Computed values

Crystal; Space group; System; Functional; Remark; Result
NbTlOF₄; C2, no. 5; (100) slab, d_slab = 9.3 Å; HSE06; -; theoretical band gap 5.24 eV
Zr2Mn3Ge4; Fmmm; -; MACE-MPA-0 (machine-learned potential); -; "shear modulus (Hill average) 77.88 GPa; Young's modulus (Hill average) 187.3 GPa; highest zone-centre vibration of the computed cell 262.8 cm⁻¹; Poisson's ratio (Hill average) 0.202; longitudinal speed of sound in a polycrystal 5.317 km/s; transverse speed of sound in a polycrystal 3.248 km/s"
Ni₅Sc₄Sr; P4/mmm, no. 123; (110) slab, d_slab = 4.5 Å; r²SCAN; -; density of states within about 0.2 eV of the Fermi level 0.756 states/eV per atom
silicon diphosphate (SiP₂O₇); P2₁/c, no. 14; neutral native O interstitial (Oᵢ), 40-atom simulation cell; HISS; -; "theoretical widest gap near the Fermi level 8.446 eV; theoretical gap between filled and empty levels 8.446 eV"
Ni₂LaSbN; Cmcm, no. 63; (100) slab, d_slab = 7.5 Å; HSE06; doubtful: it includes the strain energy of another functional's geometry; surface energy 1.17 J/m2
YLaMg; I4mm, no. 107; substitutional Ca on the Mg site (Ca_Mg), 1/9 substitution; PBEsol; -; substitution energy 0.43 eV
AlNiPdHf; P6̄m2, no. 187; (112̄0) slab, d_slab = 10.4 Å; r²SCAN; -; work function 4.43 eV
Al₃N₂As; Cmc2₁, no. 36; -; r²SCAN; -; "density 3.796 g/cm³; mean distance to the nearest neighbour 1.998 Å; lattice constant a 10.31 Å; lattice constant b 5.813 Å; lattice constant c 5.369 Å; mean distance from As to its 4 nearest neighbours 2.432 Å"